DFT results

## amorphous oxide with a metal composition of In:Ga:Zn = 3:2:1, O atom (neighbours Ga at 1.82 Å (which has 5 O), Zn at 1.91 Å (4 O), Zn at 1.93 Å (5 O)), pristine structure from quench run 4, 1 eV line broadening, absolute energy scale set by the measured peak of ZnO
LAK with a full core hole on r2SCAN geometries results
remark: not checked against measurements; a learned potential made the glass
O K-edge XANES peak height (absolute cross section, peak 1 of 3): 1.23 Mb
O K-edge absorption cross section at the 2nd of 3 peaks: 0.68 Mb
peak absorption cross section σ$_{peak}$ at the oxygen K edge (3rd peak out of 3): 0.37 Mb

## uncoated rutile-phase GeO$_{2}$(110), ordered monolayer of the phosphonic acid C6H7O3P (R-PO(OH)2 → RPO3H* + H*, R = phenyl, H* on a surface anion), 4.2 molecules per square nanometre, with 3 in the computational cell
rev-vdW-DF2 results
remark: sensitive to the slab's thickness; not every molecule is bonded to the surface; protons moved, so the layer isn't quite the equation's product
mean number of surface anchoring bonds: 1.33 per molecule
average O–Ge bond length (molecule–surface): 1.98 Å

## homogeneous gas reaction in which PtCl2(CO)2 and SiF4 swap ligands to yield PtClF(CO)2 and SiClF3
ωB97X-D3(BJ) results
distance between the Pt and Cl atoms of the reacting bond in the first reactant: 2.28 Å
Mayer bond order of the first reactant's reacting platinum–chlorine bond: 0.81
net charge on the Pt atom in reactant 1 by Hirshfeld partitioning: 0.33 e
internuclear distance of the reacting Si–F bond in the second reactant: 1.57 Å
Mayer bond order in reactant 2 of the Si–F bond involved in the reaction: 1.20
q(Si) (Hirshfeld, second reactant): 0.69 e

## interstitial O near the Al$_{2}$O$_{3}$/Al$_{0.25}$Ga$_{0.75}$N(0001) interface, 0.9 Å into the amorphous Al2O3 from interface 1, the Ga face, (0001), of Al0.25Ga0.75N against Al2O3, bonded to 3 Al at charge +1, bonded to 3 Al at charge -2
HSE06 results
remark: one site in one model
integrated spin density in charge state -2: 0.00 μB
nearest-neighbor distance of the O atom, to Al, charge state -2: 1.762 Å
IAO charge on the oxygen atom (q = -2): -0.89 e

## monoclinic ZrO$_{2}$ (space group P2$_{1}$/c, no. 14), $\mathrm{Ge_{Zr}}$–$\mathrm{La_{Zr}}$, charge -1, atom: O with 3 Zr at 2.03 to 2.10 Å, 3.0 Å from the defect
PBEsol ΔSCF on r2SCAN geometries results
remark: such values missed their lab check
O 1s BE shift referenced to the same crystallographic site in the pristine host: -0.85 eV
O 1s BE shift referenced to the mean over O sites in the pristine host: -0.63 eV

## 4H-SiC, $\mathrm{P_{Si}}$–$\mathrm{Sc_{Si}}$, 4H polytype, charge +1, spin 1/2, on the quasi-cubic site of Si and the quasi-cubic site of Si, about C1 symmetry, nucleus: P with 4 C at 1.75 to 1.83 Å, part of the defect, 5.14 Å from the atom with the most spin
r2SCAN on HSE06 geometries results
remark: the isotropic part lacks core polarization
isotropic ³¹P hyperfine coupling constant: 1.82 MHz
anisotropic part of the ³¹P hyperfine tensor, (A∥ − a$_{iso}$)/2: 0.36 MHz

## wurtzite BeO (space group P63mc), B on Be's site, charge +1, C3v symmetry
r2SCAN results
average B–O bond length over 4 bonds to the defect B: 1.508 Å
net μ$_{spin}$: 0 μB

## single F atom on free-standing single-layer 1H-MoS$_{2}$ with a monovacancy in the upper S plane
r2SCAN+rVV10 results
remark: r2SCAN+rVV10 missed the one such barrier measured; bonds of the sheet break open
E(TS) − E(sheet) − E(free atom) for passage through the sheet: 1.50 eV
energy relative to ½ F$_{2}$ at the transition state for passing through: 2.35 eV
energy at the highest point of the path through the sheet, relative to an adatom on the pristine sheet: 2.89 eV

## MgZnSe2 (space group P-4m2), Cd on Zn's site, an ordered alloy
DD-RSH-CAM results
minimum Cd–Se interatomic distance in charge state +2: 2.51 Å
Cd displacement from the ideal lattice site, charge state +2: 0.73 Å
minimum Cd–Se interatomic distance in charge state 0: 2.61 Å
Cd displacement from the ideal lattice site, charge state 0: 0.01 Å

## amorphous oxide with a metal composition of In:Ga:Zn = 3:1:1, Ga atom (neighbours O at 1.88, 1.96, 1.96 and 2.01 Å; H at 1.66 Å; nearest metal In at 2.95 Å; 1.66 Å from the defect) at an O vacancy with one H 2.8 Å away (charge -1; as H on metal; the missing O was bonded to 3 In and 1 Ga; the metals nearest to the vacant site are Ga at 1.4 Å, In at 2.0 Å, In at 2.5 Å, In at 3.6 Å and Ga at 3.9 Å)
HSE06 on r2SCAN geometries results
remark: such values missed their lab check; a learned potential made the glass; metals trap two of the electrons, and in HSE06 such forms are almost never as stable as charge +1
nuclear quadrupole coupling constant C_Q of ⁷¹Ga: 14.4 MHz
electric field gradient asymmetry parameter: 0.27

## am-In$_{2}$O$_{3}$, O atom (bonded to 4 In; 1.92 Å from the defect) at interstitial H (charge +1; as a hydroxyl; nearest metals In at 2.6 Å, In at 2.7 Å, In at 2.8 Å, In at 2.9 Å and In at 2.9 Å)
HSE06 on r2SCAN geometries results
remark: such values missed their lab check; a learned potential made the glass
¹⁷O quadrupolar coupling constant C_Q: -2.31 MHz

## layered Ruddlesden-Popper perovskite Ca$_{4}$Ti$_{3}$O$_{10}$, film with 0% biaxial strain in the (001) plane, P21/c symmetry, ideal Ruddlesden-Popper frame with a ≤ b, single-domain state at constant strain and 0 K
r2SCAN+rVV10 with PBEsol's Born charges and ε∞ results
remark: this method missed its lab check; the Ruddlesden-Popper cell can't hold tilts that may lower it
lowest principal static dielectric constant: 34.0
principal static dielectric constant ε$_{2}$ (ε$_{1}$ ≤ ε$_{2}$ ≤ ε$_{3}$): 158
largest principal static dielectric constant: 194

## NH$_{3}$_ad on the rhodium (211) facet already bearing Cp ligands at a surface density of 1.7 nm⁻², 1.78 nm² of surface per periodic cell
RPBE//rev-vdW-DF2 results
remark: the same calculation in rev-vdW-DF2 missed its lab check on clean surfaces; the search may have missed a lower arrangement of the layer
E$_{ad}$ (negative = bound): -0.48 eV

## amorphous In-Ga oxide (In:Ga = 2:1), O atom (bonded to 3 In and 1 Ga at 1.87 to 2.31 Å), defect-free, quenched sample 3
r2SCAN with semicore states results
remark: such values missed their lab check; a learned potential made the glass; the sign means little, as η is near 1
¹⁷O quadrupolar coupling constant C_Q: 2.85 MHz

## corundum (Al$_{2}$O$_{3}$), point defect $\mathrm{Os_{Al}}$, charge +2, spin 3/2, about C3 symmetry, nucleus: Os with 6 O at 1.91 to 1.96 Å, part of the defect and with the most spin
PBEsol on HSE06 geometries results
integrated spin magnetization in the atom's Voronoi volume: 1.862 electrons

## Hf$_{2}$Si$_{2}$O$_{5}$N$_{2}$ in non-crystalline form, one N2 molecule
r2SCAN+rVV10 results
remark: not checked against measurements; a learned potential made the glass; for the intact gas, which may also react with the glass; in some cells the barrier is only a lower bound for its path, or the gas is partly an ion, which semilocal DFT favours
median activation energy of permeability for 5 model cells (peak of the lowest-barrier path across the glass, gas-phase reference): 2.65 eV
ZPE-corrected permeation barrier (highest point on the lowest-barrier path through the glass, relative to the free gas, median of 5 cells): 2.72 eV
median diffusion activation energy E$_{D}$ (5 cells, maximum along the most favourable pathway through the glass, measured from the most stable site): 2.64 eV
diffusion barrier including zero-point energy, from the lowest-energy site to the top of the easiest path through the glass (median over 5 cells): 2.63 eV